DFT results

| Compound | Symmetry | System | Functional | Surface energy [J m⁻²] |
|---|---|---|---|---|
| Ta2O5 (tantalum oxide) | Pmmn | (010) slab, film 13.1 angstroms in thickness | PET-MAD-S 1.6 (machine-learned potential) | 0.8 |